Computed values

DD-RSH-CAM run on ordered In0.25Al0.75P (space group P-43m), Ba incorporated on the In sublattice, chemically ordered alloy (remark: this charge state isn't settled) finished: minimum Ba–P interatomic distance in charge state +2 = 2.95 angstrom, off-center distance of the Ba dopant, charge state +2 = 0.88 angstrom